First-principles data

| crystal | space group | case | theory | remark | result |
|---|---|---|---|---|---|
| Hf<sub>3</sub>Au | P4/mmm | - | DFT-HSE06 | - | calculated band gap 0.00 eV |
| TlRhSe<sub>2</sub> | R-3m | - | PET-OMat-S (machine-learned potential) | without LO-TO splitting | highest zone-center phonon frequency 212 cm-1 |
| BaFeSbO<sub>6</sub> | P312 | with the lattice vectors of BaRuSbO<sub>6</sub> | DFT-r2SCAN | - | onset of strong absorption (10 per μm) 1.873 eV; reflectance at 589 nm 30.94 %; refractive index at 589 nm 3.178; extinction coefficient at 589 nm 0.975; refractive index at 193 nm 1.123; extinction coefficient at 193 nm 0.743 |
| ordered Cd<sub>0.5</sub>Zn<sub>0.5</sub>Se<sub>0.875</sub>Te<sub>0.125</sub> | Pmm2 | sheared by +3% between the [001] and [100] axes | DFT-HSE06 | - | mean distance to the nearest neighbour 2.533 Å; shortest distance from Te to its first shell of neighbours 2.604 Å; longest distance from Te to its first shell of neighbours 2.781 Å |